Computed values

Calculations on interstitial B in MgZnSe2 [P-4m2] (an ordered alloy) with r²SCAN+rVV10 yield a nearest-neighbour B–Se distance, charge state +3 of 2.11 Å, a nearest-neighbour B–Zn distance, charge state +1 of 1.95 Å, a nearest-neighbour B–Se distance, charge state 0 of 1.89 Å and a nearest-neighbour B–Se distance, charge state -1 of 1.95 Å.
With r²SCAN+rVV10, we obtain for B in an interstitial position in cristobalite-like GeSe2 [I-42d] a nearest-neighbour B–Se distance, charge state -3 of 2.00 Å.